First-principles data

Q: What does r2SCAN give for Al4Pt6PdY (space group I4/mmm, No. 139)?
A: The density ρ is 13.28 g cm⁻³, the energy above the lowest-energy combination of other phases is 48 meV atom⁻¹, the E_coh per atom is 5.80 eV atom⁻¹ and the total DOS at the Fermi energy is 0.30 per eV per atom.

Task: estimate the r²SCAN+U result for CrHo2O5 (space group Pnma, No. 62).
Answer: mean atomic volume 12.9 Å3/atom